Computed values

[PBEsol] delta′-Ti₂N, N-site O, 1/10 substitution: substitutional energy = -1.4 eV
[AM05] YCo₃B₂ (P6/mmm): near-Fermi-level density of states (DOS, window half-width ≈ 0.4 eV) = 0.594 states/eV per atom